DFT results

## KZr$_{2}$CO$_{2}$ (space group P$\bar{3}$m1, No. 164)
r²SCAN results
enthalpy of formation: -2.21 eV per atom

## Li2UO4 (space group C2/m)
r²SCAN results
enthalpy of formation: -2.89 eV per atom
observed: Li2UO4 (Pnma): formation enthalpy = -1968.2 kJ/mol (298.15 K)

## BaAu$_{2}$GeS$_{4}$ (space group I222, No. 23)
r2SCAN+rVV10 results
enthalpy of formation: -0.86 eV per atom

## Rb$_{2}$LiVO$_{4}$ (space group Cmc2$_{1}$, No. 36)
r2SCAN+rVV10 results
enthalpy of formation: -2.47 eV per atom

## K$_{4}$TiSe$_{4}$ (space group Pnma, No. 62)
r2SCAN+rVV10 results
enthalpy of formation: -1.45 eV per atom

## LiAgAu2 (space group P4/mmm)
PBEsol results
enthalpy of formation: -0.32 eV per atom

## InS (space group R$\bar{3}$m, No. 166)
r²SCAN results
enthalpy of formation: -0.60 eV per atom
observed: InS (Pnnm): formation enthalpy = -32 kcal/mol (298 K)

## SrMgIn2O5 (space group Cmcm)
r²SCAN results
enthalpy of formation: -2.35 eV per atom

## Hg3BrF5 (space group Cm)
r2SCAN+D4 results
enthalpy of formation: -1.40 eV per atom

## Tl2PdCl6 (space group Fm-3m)
r2SCAN+rVV10 results
enthalpy of formation: -0.98 eV per atom

## Ba$_{3}$Ag$_{2}$Te$_{4}$ (space group Cm, No. 8)
r2SCAN+rVV10 results
enthalpy of formation: -1.42 eV per atom

## BaAg$_{2}$Ge$_{2}$ (space group I4/mmm, No. 139)
r²SCAN results
enthalpy of formation: -0.36 eV per atom

## KInO$_{2}$ (space group R$\bar{3}$m, No. 166)
r2SCAN+rVV10 results
enthalpy of formation: -1.88 eV per atom

## TlBiS2 (space group I41/amd)
r2SCAN+rVV10 results
enthalpy of formation: -0.38 eV per atom

## Nb$_{2}$PTe$_{2}$ (space group P6$_{3}$/mmc, No. 194)
r2SCAN+rVV10 results
enthalpy of formation: -0.70 eV per atom

## MgNbC$_{2}$O$_{5}$ (space group C2/m, No. 12)
r2SCAN+rVV10 results
enthalpy of formation: -2.00 eV per atom

## AgAlS2 (space group R3m)
r2SCAN+rVV10 results
enthalpy of formation: -0.83 eV per atom

## CsBi(IO$_{3}$)$_{4}$ (space group Cc, No. 9)
r2SCAN+rVV10 results
enthalpy of formation: -0.70 eV per atom

## Li3ScF6 (space group R3), no spin
r²SCAN results
enthalpy of formation: -3.59 eV per atom

## V$_{3}$Ga$_{2}$Al$_{7}$ (space group I4/mmm, No. 139)
r²SCAN results
enthalpy of formation: -0.30 eV per atom

## CsTaO$_{3}$ (space group Fd$\bar{3}$m, No. 227)
r²SCAN results
enthalpy of formation: -2.78 eV per atom

## Rb$_{2}$CrO$_{4}$ (space group Pnma, No. 62)
r2SCAN+rVV10 results
enthalpy of formation: -2.19 eV per atom
observed: formation enthalpy = -338 kcal/mol, or -2.094 eV/atom (298 K)

## Cu$_{2}$BeSiS$_{4}$ (space group I$\bar{4}$, No. 82)
r²SCAN results
enthalpy of formation: -0.74 eV per atom

## ScBr3 (space group P63/mcm)
r2SCAN+rVV10 results
enthalpy of formation: -1.89 eV per atom
observed: ScBr3 (R-3): formation enthalpy = -179.4 kcal/mol, or -1.945 eV/atom (298 K)

## SbAsO4 (space group Pnma)
r²SCAN results
enthalpy of formation: -1.35 eV per atom

## Ni$_{3}$ZnAlGe (space group P$\bar{6}$m2, No. 187), spin-unpolarized
r²SCAN results
enthalpy of formation: -0.31 eV per atom

## K$_{5}$Br$_{7}$ (space group C2/m, No. 12)
r2SCAN+rVV10 results
enthalpy of formation: -1.63 eV per atom

## La3In4Ge (space group I4/mcm)
r²SCAN results
enthalpy of formation: -0.73 eV per atom

## glaserite-type Tl2MoO4 (space group P-3m1)
r2SCAN+rVV10 results
enthalpy of formation: -1.67 eV per atom

## RaHfS3 (space group P63/mmc)
r²SCAN results
enthalpy of formation: -2.08 eV per atom

## HoPdPb (space group P-62m)
r²SCAN results
enthalpy of formation: -0.81 eV per atom

## K$_{2}$MoSe$_{4}$ (space group Pnma, No. 62)
r2SCAN+rVV10 results
enthalpy of formation: -0.95 eV per atom